| crystal | space group | functional | V/N [Å³ per atom] |
|---|---|---|---|
| MgPtTe2Br2 | P-3m1 | r²SCAN+rVV10 | 27.2 |